Simulation summary

monoclinic ordered Hf0.6Zr0.4S2 (C2/m) / SevenNet-l3i5+D3(BJ) (machine-learned potential) (remark: without LO-TO splitting) / highest optical phonon frequency at Γ: 344 cm⁻¹
orthorhombic Ge2Si (Pmn2_1), neutral missing Ge atom (next to 4 Si), Ge-rich limit, 24-atom supercell / DFT (LDA) (remark: doubtful: it includes the strain energy of another functional's geometry) / E_f: 2.63 eV
zinc blende MgSe / DFT-PBE / ε(0): 7.3
KCuMnS2 (I-4m2) / DFT-PBEsol (remark: without LO-TO splitting) / highest optical phonon frequency at Γ: 283 cm⁻¹